Calculated properties

tetragonal Br1 Cs1 F1 in I4/mmm, no. 139 by DFT-HSE06 => C44 4.28 GPa, Poisson's ratio (Voigt–Reuss–Hill average) 0.326, polycrystalline longitudinal sound velocity 2.527 km/s, v_t (polycrystal) 1.283 km/s, elastic Debye temperature θ_D 135.2 K
monoclinic ordered InSe0.75S0.25 in Pm, no. 6, sheet, number of layers: 2 by HSE06+D3 => mean nearest-neighbor separation 2.600 angstrom, vertical distance between the top and bottom atoms 13.94 angstrom, average layer-to-layer distance 8.559 angstrom